Q: What does DFT (r2SCAN) give for NiPd6In (#225)?
A: The ΔHf is -0.2 eV per atom.

Q: What does DFT (r2SCAN) give for Cr3CoB2 (#42) (without spin polarization)?
A: The ΔHf is -0.2 eV per atom.

Q: What does DFT (r2SCAN) give for VCoB4 (#10)?
A: The ΔHf is -0.4 eV per atom.

Q: What does PBE0 give for SiO2 (I-42d)?
A: The ΔHf is -2.8 eV per atom.
In experiments on SiO2 (alpha, P3121), the formation enthalpy is -910.94 kJ/mol, or -3.1471 eV/atom (298 K).

Task: estimate the DFT (r2SCAN) result for ZnAl2B2ON4 (#4).
Answer: ΔHf -1.5 eV per atom

Task: estimate the DFT (r2SCAN) result for TiGa3Si2 (#44).
Answer: ΔHf -0.2 eV per atom

Q: What does DFT (r2SCAN) give for CrCoP (#189)?
A: The ΔHf is -0.5 eV per atom.

Task: estimate the DFT (r2SCAN) result for SrRuO5 (P4/nmm).
Answer: ΔHf -1.4 eV per atom

Q: What does DFT (r2SCAN) give for Sc3MoN5 (#12)?
A: The ΔHf is -1.5 eV per atom.

Task: estimate the DFT (r2SCAN) result for Y3HfPt4PbBi3 (#111).
Answer: ΔHf -1.1 eV per atom

Q: What does r2SCAN+rVV10 give for Cu2SnO5 (#14)?
A: The ΔHf is -1.0 eV per atom.

Q: What does DFT (r2SCAN) give for Ba2Ru2O7 (#227)?
A: The ΔHf is -1.7 eV per atom.